First-principles data

Within r2SCAN+rVV10, monoclinic Mn2CoO6 (C2/m) (remark: not the ground state) is found to have an E_form of -1.68 eV atom⁻¹.